Computed values

compound & case & functional & result \\
\hline
Mg + Mg system (two neutral atoms in free space) & lowest electronic state found & scalar-relativistic r2SCAN & ε_HOMO(R = 2.4 Å) -3.68 eV; ε_HOMO(R = 2.6 Å) -3.77 eV; ε_HOMO(R = 2.8 Å) -3.87 eV; ε_HOMO(R = 3 Å) -3.97 eV; ε_HOMO(R = 3.25 Å) -4.10 eV \\
neutral H atom interacting with a neutral Ir atom in vacuum & lowest electronic state found & scalar-relativistic r2SCAN & ε_HOMO(R = 0.07 Å) -5.81 eV; ε_HOMO(R = 0.1 Å) -5.86 eV; ε_HOMO(R = 0.125 Å) -5.87 eV; ε_HOMO(R = 0.15 Å) -5.86 eV; ε_HOMO(R = 0.2 Å) -5.85 eV; ε_HOMO(R = 0.25 Å) -5.85 eV \\
neutral Mn atom interacting with a neutral Ba atom in vacuum & lowest electronic state found & scalar-relativistic r2SCAN & ε_HOMO(R = 1.3 Å) -3.73 eV; ε_HOMO(R = 1.4 Å) -3.08 eV; ε_HOMO(R = 1.5 Å) -2.65 eV; ε_HOMO(R = 1.6 Å) -2.34 eV; ε_HOMO(R = 1.8 Å) -2.97 eV; ε_HOMO(R = 2 Å) -3.30 eV \\
neutral Ne atom interacting with a neutral Si atom in vacuum & lowest electronic state found & scalar-relativistic r2SCAN & ε_HOMO(R = 2.4 Å) -4.75 eV; ε_HOMO(R = 2.6 Å) -4.80 eV; ε_HOMO(R = 2.8 Å) -4.84 eV \\
an isolated pair of neutral O and Ar atoms & lowest electronic state found & scalar-relativistic r2SCAN & ε_HOMO(R = 2.4 Å) -7.59 eV; ε_HOMO(R = 2.6 Å) -7.72 eV; ε_HOMO(R = 2.8 Å) -7.80 eV \\
neutral H atom interacting with a neutral Ni atom in vacuum & lowest electronic state found & scalar-relativistic r2SCAN & ε_HOMO(R = 0.05 Å) -4.73 eV; ε_HOMO(R = 0.07 Å) -4.49 eV; ε_HOMO(R = 0.1 Å) -4.10 eV; ε_HOMO(R = 0.125 Å) -3.81 eV; ε_HOMO(R = 0.15 Å) -3.57 eV; ε_HOMO(R = 0.2 Å) -3.29 eV \\
neutral O atom interacting with a neutral Y atom in vacuum & lowest electronic state found & scalar-relativistic r2SCAN & ε_HOMO(R = 0.45 Å) -3.61 eV; ε_HOMO(R = 0.5 Å) -3.40 eV; ε_HOMO(R = 0.6 Å) -2.83 eV; ε_HOMO(R = 0.7 Å) -3.10 eV; ε_HOMO(R = 0.8 Å) -1.75 eV; ε_HOMO(R = 0.9 Å) -2.50 eV \\
neutral C atom interacting with a neutral F atom in vacuum & lowest electronic state found & scalar-relativistic r2SCAN & ε_HOMO(R = 0.25 Å) -5.12 eV; ε_HOMO(R = 0.3 Å) -4.93 eV; ε_HOMO(R = 0.35 Å) -2.95 eV; ε_HOMO(R = 0.4 Å) -2.61 eV; ε_HOMO(R = 0.45 Å) -2.51 eV; ε_HOMO(R = 0.5 Å) -2.44 eV \\
neutral Cr atom interacting with a neutral Pt atom in vacuum & lowest electronic state found & scalar-relativistic r2SCAN & ε_HOMO(R = 0.7 Å) -4.39 eV; ε_HOMO(R = 0.8 Å) -4.23 eV; ε_HOMO(R = 0.9 Å) -4.24 eV; ε_HOMO(R = 1 Å) -4.23 eV; ε_HOMO(R = 1.1 Å) -4.15 eV; ε_HOMO(R = 1.2 Å) -4.19 eV \\
an isolated pair of neutral Be and Cr atoms & lowest electronic state found & scalar-relativistic r2SCAN & ε_HOMO(R = 0.7 Å) -2.88 eV; ε_HOMO(R = 0.8 Å) -3.09 eV; ε_HOMO(R = 0.9 Å) -3.37 eV; ε_HOMO(R = 1 Å) -3.61 eV; ε_HOMO(R = 1.1 Å) -3.86 eV; ε_HOMO(R = 1.2 Å) -5.14 eV \\
neutral Ca atom interacting with a neutral Fe atom in vacuum & lowest electronic state found & scalar-relativistic r2SCAN & ε_HOMO(R = 1.1 Å) -3.95 eV; ε_HOMO(R = 1.2 Å) -3.02 eV; ε_HOMO(R = 1.3 Å) -2.40 eV; ε_HOMO(R = 1.4 Å) -2.96 eV; ε_HOMO(R = 1.5 Å) -3.09 eV; ε_HOMO(R = 1.6 Å) -3.31 eV \\
neutral Be atom interacting with a neutral Lu atom in vacuum & lowest electronic state found & scalar-relativistic r2SCAN & ε_HOMO(R = 1.6 Å) -3.42 eV; ε_HOMO(R = 1.8 Å) -3.80 eV; ε_HOMO(R = 2 Å) -3.93 eV; ε_HOMO(R = 2.2 Å) -3.78 eV; ε_HOMO(R = 2.4 Å) -3.86 eV \\
neutral O atom interacting with a neutral Nb atom in vacuum & lowest electronic state found & scalar-relativistic r2SCAN & ε_HOMO(R = 0.15 Å) -2.95 eV; ε_HOMO(R = 0.2 Å) -5.09 eV; ε_HOMO(R = 0.25 Å) -4.66 eV; ε_HOMO(R = 0.3 Å) -4.20 eV; ε_HOMO(R = 0.35 Å) -4.00 eV; ε_HOMO(R = 0.4 Å) -3.94 eV \\
neutral K atom interacting with a neutral Hf atom in vacuum & lowest electronic state found & scalar-relativistic r2SCAN & ε_HOMO(R = 0.3 Å) -4.77 eV; ε_HOMO(R = 0.35 Å) -4.64 eV; ε_HOMO(R = 0.4 Å) -4.32 eV; ε_HOMO(R = 0.45 Å) -4.03 eV; ε_HOMO(R = 0.5 Å) -4.01 eV; ε_HOMO(R = 0.6 Å) -4.37 eV \\
neutral He atom interacting with a neutral S atom in vacuum & lowest electronic state found & scalar-relativistic r2SCAN & ε_HOMO(R = 0.25 Å) -9.63 eV; ε_HOMO(R = 0.3 Å) -9.16 eV; ε_HOMO(R = 0.35 Å) -8.61 eV; ε_HOMO(R = 0.4 Å) -8.23 eV; ε_HOMO(R = 0.45 Å) -8.01 eV; ε_HOMO(R = 0.5 Å) -7.88 eV \\
neutral Ne atom interacting with a neutral Cu atom in vacuum & lowest electronic state found & scalar-relativistic r2SCAN & ε_HOMO(R = 0.45 Å) -3.82 eV; ε_HOMO(R = 0.5 Å) -3.48 eV; ε_HOMO(R = 0.6 Å) -3.02 eV; ε_HOMO(R = 0.7 Å) -2.68 eV; ε_HOMO(R = 0.8 Å) -2.11 eV; ε_HOMO(R = 0.9 Å) -2.27 eV \\